| Formula | Space group | System | Method | Remark | Result |
|---|---|---|---|---|---|
| AlIn2Se3 (aluminum indium selenide) | P1 | two-dimensional structure, 1 layer | MACE-MPA-0+D3(BJ) (machine-learned potential) | - | energy of cleavage 0.24 J/m^2 |
| Ru-Ag-Cu compound RuAgCu2 | - | (11-20)-oriented film, about 8 Å thick, with Mg for the outermost Ag | HSE | - | net magnetization 0.34 μ_B/atom |
| scheelite-type BaWO4 | I41/a | neutral W vacancy, 24-atom cell, from the pure elements | LDA | doubtful: it includes the strain energy of another functional's geometry | E_f 17.88 eV |
| LiCa2TcH6 (lithium calcium technetium hydride) | Fm-3m | neutral Tc-on-Li antisite (Tc(Li)), 40-atom cell, from the pure elements | HSE | - | E_f 1.57 eV |
| MoPt4 | C2/m | Ni substituting for Pt, 1 in 24 | GGA-PBEsol | - | substitution energy E_sub 0.16 eV |
| Sr-Pt-Au-Sn compound SrPtAuSn2 | P4/nmm | (100) facet, 7.0 Å film | HSE | - | theoretical band gap 0.00 eV |
| AgSi2Bi2As | Cc | - | PET-OMAD-S (machine-learned potential) | - | modulus of rigidity (Hill average) 13.71 GPa; Young's modulus E in the Hill approximation 37.36 GPa; Γ-point frequency of the computational cell's topmost phonon branch 331.0 1/cm; mixing enthalpy with respect to Cc AgSi2As3 and Cc AgSi2Bi3 31.59 meV per atom; Poisson's ratio (Voigt–Reuss–Hill average) 0.363; longitudinal sound speed in the polycrystalline material 3.095 km/s |
| Rb2K2Mg4BiSb3 | I4mm | - | PET-OMAD-S (machine-learned potential) | - | transverse wave speed cT in a polycrystalline solid 1.803 km/s; Debye characteristic temperature from elastic data 186.4 K |
| ordered Mg0.6Hg0.4Se | I-4m2 | (100) facet, 6.4 Å film | PET-OMAD-S (machine-learned potential) | - | specific surface energy 0.38 J/m^2 |
| MoNiB2 (molybdenum nickel boride) | P21/m | - | mBEEF | - | electronic density of states near the Fermi level (within about 0.2 eV) 0.248 states/eV per atom |
| Ir-Pt compound Ir3Pt | R-3m | - | LDA | - | electronic density of states near the Fermi level (within about 0.2 eV) 1.114 states/eV per atom; average Fermi velocity 5.176 10⁵ m/s |
| Ca-Zn-Bi compound CaZn2Bi2 | P-3m1 | (10-11) facet, 10.4 Å film | SevenNet-l3i5 (machine-learned potential) | - | specific surface energy 0.20 J/m^2 |
| hexagonal ZrO | P-62m | - | HSE | - | electronic density of states near the Fermi level (within about 0.4 eV) 0.026 states/eV per atom |
| NaAcPb2S4 (sodium actinium lead sulfide) | I4/mmm | - | HSE | - | theoretical smallest direct gap 1.423 eV; hole effective mass mh* harmonically averaged over directions 0.164 mₑ |
| Mg2MnGaN4 (magnesium manganese gallium nitride) | Pmn21 | (110) facet, 8.5 Å film | WC | - | net magnetization 0.25 μ_B/atom |
| U-Ir-Sn compound U2Ir2Sn | P4/mbm | In substituting for Sn (In(Sn)), 25% In | mBEEF | - | electronic density of states near the Fermi level (within about 0.4 eV) 1.927 states/eV per atom; spin polarisation near the Fermi level 61.35 %; maximum atom-resolved spin moment 1.514 Bohr magnetons |
| Zr3Ta2AlC2 (zirconium tantalum aluminum carbide) | P3m1 | (11-20) facet, 6.3 Å film | LDA | doubtful: it includes the strain energy of another functional's geometry | specific surface energy 2.65 J/m^2 |
| HgSb2 (mercury antimonide) | I41/amd | (110) facet, 6.2 Å film | PET-OMat-S (machine-learned potential) | - | specific surface energy 0.41 J/m^2 |
| Ti2MoGa2 | P4/mbm | (100) surface, 13.5 Å film | GGA-PBEsol | - | E_vac − EF 4.34 eV |
| Mg-Ta-Ir compound Mg2Ta2Ir3 | R-3m | neutral Ir vacancy defect (Vac(Ir)) (11-fold site), 28-atom cell | HSE | - | electronic density of states near the Fermi level (within about 0.4 eV) 0.277 states/eV per atom |
| SnSi5C6 | Pmm2 | neutral C vacancy defect (Vac(C)) (site 1 of 4), 72-atom cell | r²SCAN | - | theoretical largest gap near EF 0.969 eV; theoretical E_gap (HOMO-LUMO) 0.000 eV |
| famatinite Cu3SbS4 | - | Ga substituting for Cu (Ga(Cu)) (site 2 of 2), 1 in 12 | r²SCAN | - | cell parameter a 5.421 Å; c-axis length 10.79 Å; ⟨dNN⟩ (dopant site, 4-fold coordination) 2.314 Å; per-atom volume change ΔV/V0 2.381 % |
| Ta5Te4 (tantalum telluride) | I4/m | - | MS1 | doubtful: it includes the strain energy of another functional's geometry | heat of formation -0.17 eV/atom |
| Pt2NiCu4 | C2/m | - | PBEsol+DMFT | - | largest lasting magnetic moment of any d shell in the paramagnetic regime 0.381 Bohr magnetons; instantaneous d-shell moment (maximum over sites) 1.046 Bohr magnetons; quasiparticle mass enhancement 1.720 |